{"formula": "RhNiAl2", "sg": "P4/mmm, no. 123", "xc": "PET-OMat-S (machine-learned potential)", "elastic modulus C11 [GPa]": 289.9, "elastic modulus C12 [GPa]": 69.52, "elastic modulus C13 [GPa]": 147.3, "elastic modulus C33 [GPa]": 233.6, "elastic modulus C44 [GPa]": 111.5}
{"formula": "RuAs4", "sg": "P21/c, no. 14", "xc": "PET-MAD-S 1.6 (machine-learned potential)", "volume per atom [Å³ per atom]": 18.9}
{"formula": "TaNbO5", "sg": "Pmm2, no. 25", "case": "uniaxial strain ε = -2% along [001]", "xc": "HSE06@PBE", "calculated E_g^dir [eV]": 4.395}
{"formula": "Chevrel phase LuMo6S8", "case": "+1.2% isotropic strain within the (0001) plane", "xc": "DFT (PBEsol)", "remark": "doubtful", "electronic density of states near the Fermi level (within about 0.4 eV) [states/eV per atom]": 0.275}
{"formula": "HfGeO4", "sg": "P-421m, no. 113", "xc": "DFT (PBE)", "remark": "without LO-TO splitting", "highest-frequency Γ mode without LO–TO splitting [cm^-1]": 787}
{"formula": "LaCuOTe", "sg": "P4/nmm, no. 129", "xc": "DFT (PBE)", "remark": "doubtful", "⟨ε_∞⟩": 9.203, "n_∞ (orientational average)": 3.034}
{"formula": "MgMnTe2", "sg": "P-3m1, no. 164", "xc": "WC", "remark": "not the ground state", "magnetization M [Bohr magnetons per atom]": 1.22}
{"formula": "InAlN2", "sg": "P3m1, no. 156", "case": "under 10 GPa", "xc": "DFT (PBEsol)", "min. optical phonon freq. at Γ (imag. as negative) [cm^-1]": 133.7}